Simulation summary

crystal, space group, case, functional, remark, result
HF adsorbate on a tetragonal WSi2(112) slab with Si termination and a pre-existing F adlayer of 12.1 atoms nm⁻², -, 1.24 nm² cell, r2SCAN+rVV10//rev-vdW-DF2, the same calculation in rev-vdW-DF2 missed its lab check on clean surfaces; the surface itself rearranges; an adsorbed state may be short-lived; the layer has a lower arrangement that the search missed; the search may have missed a lower arrangement of the layer; may include a further rebuilding of the surface, adsorption energy ΔE_ads (exothermic negative) -0.43 eV; adsorption energy difference from the bare surface (positive if weaker) -0.12 eV
Ge4Se3S, "P-1, #2", "Ta substituting for Ge, an ordered alloy, on the 2i site with 1 S + 2 Se neighbours at a mean 2.53 Å, in the growth that favours it most, with chemical potentials relative to the elements of -2.44 eV for Ta and 0 eV for Ge", r2SCAN+rVV10 with HSE06 band edges, not checked against measurements, "formation energy (charge +3, Fermi level at VBM) 2.07 eV; formation energy (charge +2, Fermi level at VBM) 2.15 eV; formation energy (charge +1, Fermi level at VBM) 2.52 eV; formation energy (charge 0, Fermi level at VBM) 3.18 eV; formation energy (charge -1, Fermi level at VBM) 4.16 eV; formation energy (charge -2, Fermi level at VBM) 5.43 eV"
elementary step SiH(CH3)3* → SiH(CH3)2* + CH3* on Ru(0001) in the presence of 5.9 preadsorbed CH3 per nm², -, 1.02 nm² cell, harmonic transition-state theory on rev-vdW-DF2, "this method missed its lab check on clean surfaces' barriers; an adsorbed state may be short-lived; only an estimate, as no saddle converged; may be too fast, as any rise to the separated fragments isn't counted", log10 of the rate constant of the forward reaction in s⁻¹ at 200 °C 4.5; log10 of the rate constant of the forward reaction in s⁻¹ at 300 °C 5.6; log10 of the rate constant of the forward reaction in s⁻¹ at 400 °C 6.4
HCO adsorbed on Ir(111) already carrying 2.9 PF3 adsorbates per square nanometre, -, 1.03 nm² cell, RPBE//rev-vdW-DF2, the same calculation in rev-vdW-DF2 missed its lab check on clean surfaces, "ΔE_form with CH4, H2O and H2 gases as the energy reference 1.86 eV; adsorption energy difference from the bare surface (positive if weaker) 0.08 eV"